Simulation summary

| compound | space group | case | functional | remark | result | lab value |
|---|---|---|---|---|---|---|
| Mg3Cd3Se5S | P31m, No. 157 | - | LAK | - | V/N 28 Å3/atom | - |
| Pt2STe2Se | P3m1 | I substituting for S, 1 in 4 | LDA | doubtful: it includes the strain energy of another functional's geometry | substitutional energy 0.6 eV | - |
| titanium tin selenide (TiSnSe4) | Imma, No. 74 | (110) slab, 8.0-Å-thick slab | PET-OMat-S (machine-learned potential) | - | surface energy 0.2 J/m^2 | - |
| rock-salt MgS | Fm-3m | neutral Li interstitial, 32-atom cell | GGA-PBE | - | greatest distance moved by any host atom 0.274 Å | - |
| GeTiO4 | P312, No. 149 | - | SevenNet-0 (machine-learned potential) | - | V/N 22 Å3/atom | - |
| Hf2GeSiO8 | C2/m, No. 12 | - | GGA-PBEsol | - | hole effective mass mh* harmonically averaged over directions 1.687 mₑ | - |
| (100) In3P2Sb surface | I-4m2, No. 119 | 8.6-Å-thick slab | HSE | - | E_vac − E_VBM 5.1 eV | - |
| MgWO4 (magnesium tungstate) | I4_1/amd, No. 141 | (110) slab, 9.5-Å-thick slab | RPBE | - | calculated lowest direct bandgap 4.008 eV | bulk MgWO4 (wolframite, P2/c): band gap 4.06 eV (direct, optical absorption) |